Calculated properties

rev-vdW-DF2 run on a bilayer of boron phosphide on MoSSe (S-Mo-Se from the bottom) in AbA Ba stacking, sites lettered from the bottom, anions in capitals, strained to a common lattice (remark: not checked against measurements) finished: electrostatic potential step (vacuum above minus below) = 860.9 mV, interlayer shear mode of rigid layers = 13.0 cm-1, interlayer breathing mode of rigid layers = 53.5 cm-1
r2SCAN + defect scattering theory run on Al2 Ca1 (Fd3̄m), V_Al-Nᵢ associate, in a hole beside the vacant site (remark: not checked against measurements; another form may be the real one; another form has nearly the same energy) finished: residual resistivity in the dilute limit = 27.7 μΩ cm per at.%